Computed values

Ti4C2SbP [P-6m2], Pb substituting for Sb, 1 in 4; optB86b-vdW (remark: doubtful: it includes the strain energy of another functional's geometry); substitution energy 0.42 eV
TiCu2Al4(11-20) surface [R3m, #160], 4.2 Å thick layer; HSE06 hybrid DFT (remark: doubtful: it includes the strain energy of another functional's geometry); surface energy 1.32 J/m²
TaNb5C6 [R32], O substituting for C (site 3 of 3), 1 in 12; DFT (PBEsol); substitution energy -2.47 eV
YNi3Zn2 [Cmmm, #65]; DFT-LDA; density of states within about 0.4 eV of the Fermi level 0.628 states/eV per atom
Tl2HgSnTe4 [I-42m, #121]; DFT-LDA; energy of formation -0.19 eV per atom
CeSeF [P4/nmm]; SevenNet-0 (machine-learned potential); volume 20.1 Å³ per atom
SnPt3S2Se6, neutral v_Se center (site 2 of 6) in a sheet, 36-atom simulation cell, with respect to the elemental phases; DFT (PBEsol); defect formation energy 2.00 eV
Sn6Ge7Si3 [Pm, #6], neutral v_Ge center (site 2 of 7), 32-site supercell; HSE06 hybrid DFT; calculated gap between filled and empty levels 0.000 eV